Computed values

| compound | system | method | remark | result |
|---|---|---|---|---|
| solid C9H19BN2 (SMILES [BH3-]c1n(C(C)C)cc[n+]1C(C)C) | molecular solid, P21/c, 4 f.u. per primitive cell | PBE0-D4//rev-vdW-DF2 | the same calculation in rev-vdW-DF2 missed its lab check on differences between like compounds; melting and decomposition are ignored; a very soft mode may overstate the entropy and pressure | common logarithm of the equilibrium vapor pressure in Pa at 25 °C 0.5; common logarithm of the equilibrium vapor pressure in Pa at 50 °C 1.8; common logarithm of the equilibrium vapor pressure in Pa at 100 °C 3.9; common logarithm of the equilibrium vapor pressure in Pa at 150 °C 5.5; equilibrium sublimation temperature at p = 1 Torr 329 K |
| solid In2(C5H9O2)2(C4H9)4 (C5H9O2 has SMILES [O-]CC1CCCO1, C4H9 has SMILES [CH2-]C(C)C) | molecular solid, space group P-1, 1 formula unit in the primitive cell, assumed isostructural with the aluminum analog | PBE0-D4//rev-vdW-DF2 | the same calculation in rev-vdW-DF2 missed its lab check on differences between like compounds; melting and decomposition are ignored; this method overstates metal-organics' vapor pressures, on average over tenfold | common logarithm of the equilibrium vapor pressure in Pa at 25 °C -4.3; common logarithm of the equilibrium vapor pressure in Pa at 150 °C 3.0; common logarithm of the equilibrium vapor pressure in Pa at 200 °C 4.8; common logarithm of the equilibrium vapor pressure in Pa at 250 °C 6.3; equilibrium sublimation temperature at p = 1 Torr 403 K |
| solid C8H18Si2 (SMILES C[Si](C)(C)C#C[Si](C)(C)C) | molecular crystal, space group P21/c, 2 formula units per primitive cell | r2SCAN+rVV10//rev-vdW-DF2 | the same calculation in rev-vdW-DF2 missed its lab check on differences between like compounds; melting and decomposition are ignored; a very soft mode may overstate the entropy and pressure | common logarithm of the equilibrium vapor pressure in Pa at -25 °C 0.5 |
| solid phase of VF5 | chain structure, space group Pnma, 8 formula units per primitive cell | r2SCAN+rVV10//rev-vdW-DF2 | the same calculation in rev-vdW-DF2 missed its lab check on differences between like compounds; melting and decomposition are ignored | common logarithm of the equilibrium vapor pressure in Pa at -175 °C -18.9; common logarithm of the equilibrium vapor pressure in Pa at -125 °C -7.5; common logarithm of the equilibrium vapor pressure in Pa at -75 °C -1.9; common logarithm of the equilibrium vapor pressure in Pa at 25 °C 3.5; equilibrium sublimation temperature at p = 1 Torr 264 K |